Q: What does rev-vdW-DF2 on r2SCAN+rVV10 geometries give for one Bi atom on free-standing graphene with a four-atom hole (one C and its three neighbours) whose 6 rim atoms each carry one H (remark: the same calculation in r2SCAN+rVV10 missed its lab check)?
A: The binding energy (at its deepest site, against the free atom, positive if bound) is 0.62 eV and the energy relative to an adatom on the pristine sheet (at its deepest site) is -0.44 eV.

Q: What does DFT-r2SCAN give for interstitial H near the HfO2/Ge(001) interface (1.4 Å into the amorphous HfO2 from interface 2, the lower (001) face of Ge against HfO2, bonded to 1 O at charge +1, bonded to 2 Hf at charge -1, Fermi level at the VBM of Ge, against H2 molecules) (remark: one site in one model; includes a wider rearrangement of the stack; its depth differs with its charge; not checked against measurements)?
A: The formation energy (charge -1) is 2.44 eV.

Task: estimate the transition-state theory with Eckart tunneling on ωB97M-V//ωB97X-D3(BJ) result for the gas-phase ligand exchange Rh(hfac)(CO)2 + Zn(C2H5)2 → Rh(C2H5)(CO)2 + Zn(C2H5)(hfac) (hfac: hexafluoroacetylacetonate) (remark: not checked against measurements).
Answer: log10 of the rate constant in cm³ molecule⁻¹ s⁻¹ (100 °C, high-pressure limit) -18.5, log10 of the rate constant in cm³ molecule⁻¹ s⁻¹ (200 °C, high-pressure limit) -18.1, log10 of the rate constant in cm³ molecule⁻¹ s⁻¹ (300 °C, high-pressure limit) -17.7 and log10 of the rate constant in cm³ molecule⁻¹ s⁻¹ (400 °C, high-pressure limit) -17.5

Q: What does RPBE-D3(0) on r2SCAN+rVV10 geometries give for one Cl atom on free-standing monolayer h-BN with a four-atom hole (one N and its three neighbours) whose 6 rim atoms are replaced by O (at the transition state for passing through)?
A: The net spin moment is 1 μB.

Task: estimate the r2SCAN+rVV10 result for the reaction Ga-O + NH3 → Ga-NH2 + H-O of one molecule with one Ga-O bond in amorphous Ga2O3 network (prior to exposure to the molecule, single site chosen for low TS energy: bond length 1.78 Å, attacked Ga bound to 4 O, leaving O bound to 2 Ga at 140° to the bond) (remark: a learned potential made the glass).
Answer: Bader charge of the attacked Ga 1.94 e and Bader charge of the leaving O -1.29 e

Q: What does PBEsol on HSE06 geometries give for an Al–Si defect pair (AlGe–SiGe) in α-quartz GeO2 in P3_121 (charge 0, spin 1/2, about C1 symmetry, nucleus: Al with 4 O at 1.70 to 1.87 Å, part of the defect, 1.87 Å from the atom with the most spin) (remark: HSE06, which gave the structure, may spread the hole too far; the isotropic part lacks core polarization)?
A: The isotropic ²⁷Al hyperfine coupling a is -24.6 MHz and the axial ²⁷Al hyperfine coupling b (A∥ = a + 2b) is 0.36 MHz.

Q: What does PBE0-D3(BJ)/SMD//B3LYP-D4 with 12 explicit outer waters give for the aqueous equilibrium [Ga(H2O)6]³⁺ + C5H10NO2S⁻ ⇌ [Ga(C5H10NO2S)(H2O)4]²⁺ + 2 H2O (ligand, in any protonation state: L-methioninate) (remark: the same calculation in ωB97M-V/SMD missed its lab check; the method's mean absolute error on like measurements is 3.3 log units)?
A: The log10 of the binding constant at 25 °C is 11.5.

Task: estimate the optB88-vdW on rev-vdW-DF2 geometries result for an ordered monolayer of the alkene C8H8 (Ge-H* + R-CH=CH2 → Ge-CH2CH2R*, R = phenyl) on H-capped Ge(111) (every first-layer Ge bearing a single H) (grafting density 4.81 molecules/nm², 2 per simulation cell) (remark: this kind of calculation missed its lab check; such changes were mostly too negative).
Answer: change in work function on coating (the step in the vacuum level, with no band bending) -0.67 eV